Within rev-vdW-DF2//r2SCAN+rVV10, the etch step (*N)(*O)2SiF + HF(g) → (*N)(*O)SiF2 + *OH (HF breaking the Si-O back bond, with a neighbouring group of the surface as the proton's relay) on NH<sub>2</sub>/OH/NH-terminated a-Si<sub>2</sub>N<sub>2</sub>O (1.7, 3.4 and 3.4 groups/nm², respectively) (at the Si that starts bonded to F at 1.59, O at 1.62, O at 1.62 and N at 1.70 Å, whose 1.62 Å bond breaks, 1.18 nm² cell) (remark: r2SCAN+rVV10 missed its lab check on barriers; its edge-sharing tetrahedra may be unusually reactive; one patch of a glass that a learned potential made; one site of one small amorphous model; the saddle may be that of another motion; the surface is metastable, as it has a lower form) is found to have an E<sub>a</sub> (from the adsorbed state) of 1.77 eV, a TS energy relative to isolated reactants of 0.99 eV and a reverse barrier of 1.33 eV.